First-principles data

O-atom loss on electron ionization of gaseous RuOF (products: RuF⁺ + O + 2 e⁻) by PBE0-D3(BJ)//ωB97X-D3(BJ) (remark: not checked against measurements; a ground state's spin is unsure) → thermochemical threshold E_th(0 K) 13.10 eV
reaction InCl(OH2)(g) + e⁻ → In(OH2)⁺(g) + Cl⁻(g) + e⁻ by B2GP-PLYP-D3(BJ)//ωB97X-D3(BJ) (remark: not checked against measurements) → thermochemical threshold E_th(0 K) 6.10 eV